First-principles data

With DFT-PBEsol, we obtain for KAsO2 (Pbcm) (+1% biaxial strain in the (100) plane) a low-frequency dielectric constant of 7.5.
With DFT-PBEsol, we obtain for trigonal scandium aluminum nitride (ScAl$_2$N$_3$) (P3m1) (+2% biaxial strain in the (0001) plane) a low-frequency dielectric constant of 10.8.
As measured, LaYO3 (Pnma) has a static permittivity of 29 (film, La2O3 and Y2O3 combined 1:1). With DFT-PBEsol, we obtain for monoclinic lanthanum yttrium oxide (LaYO$_3$) (P2$_1$/m) a low-frequency dielectric constant of 20.8.
Calculations on trigonal magnesium zinc oxide (MgZn$_2$O$_3$) (P$\bar{3}$m1) (at 9 GPa) with PBE+D4 yield a low-frequency dielectric constant of 16.4.
Calculations on trigonal Mg$_2$PI (P3m1) with DFT-PBE yield a low-frequency dielectric constant of 13.6.
Experiment gives GaN (P63mc) a static permittivity of 8.9 (2H). With DFT-PBE, we obtain for hexagonal GaN a low-frequency dielectric constant of 10.9.
Calculations on Rb2ThF6 (No. 189) with DFT-r2SCAN yield a low-frequency dielectric constant of 7.7.
In experiments on unstrained TiO2 (phase not stated), the static permittivity is 90 (ceramic, typical value, at 60 Hz). Calculations on TiO2 (Fd-3m) (+3% biaxial strain in the (001) plane, other dimensions held) with DFT-PBE yield a low-frequency dielectric constant of 9.5.
With DFT-PBEsol, we obtain for orthorhombic GeSiO$_4$ (Cmmm) (+2% uniaxial strain along [100], other dimensions held) a low-frequency dielectric constant of 13.0.
Experiment gives unstrained AlSb (F-43m) a static permittivity of 11 (300 K). With DFT-PBE, we obtain for wurtzite AlSb (P63mc) (+0.5% biaxial strain in the (11-20) plane) (remark: doubtful) a low-frequency dielectric constant of 13.2.
In the lab, La2O3 (P-3m1) shows a static permittivity of 30 (approximate). Calculations on hexagonal lanthanum oxide (La$_2$O$_3$) (P6/mmm) with DFT-PBE yield a low-frequency dielectric constant of 22.5.
Calculations on NaLi2F3 (Immm) (at 6 GPa) with DFT-PBEsol yield a low-frequency dielectric constant of 21.7.
With DFT-PBEsol, we obtain for cubic sodium cadmium sulfide (Na$_2$Cd$_3$S$_4$) (P$\bar{4}$3m) a low-frequency dielectric constant of 9.0.
Calculations on Ga3AlN4 (Amm2) (-1% uniaxial strain along [010]) with DFT-PBEsol yield a low-frequency dielectric constant of 9.8.
Calculations on trigonal AlBN$_2$ (P3m1) (at 10 GPa) with DFT-PBE yield a low-frequency dielectric constant of 9.3.
When Ti0.5Si0.5O2 (alloy) is measured, the static permittivity is 23 (sol-gel film calcined at 600 C, 0.5 kHz to 13 MHz, approximate). Calculations on TiSiO4 (Pmc21) with DFT-PBE yield a low-frequency dielectric constant of 5.3.